compound & symmetry & system & functional & calculated smallest direct gap [eV] \\
\hline
germanium telluride (GeTe) & P2$_{1}$2$_{1}$2$_{1}$ & ultrathin sheet, 2 layers thick & HSE06 & 1.483 \\